Simulation summary

* Ir4SbAs3Te4 in Cm: hybrid DFT (HSE06) energy of mixing from IrAsTe and IrSbTe in the Pmn21 structure 17.57 meV/atom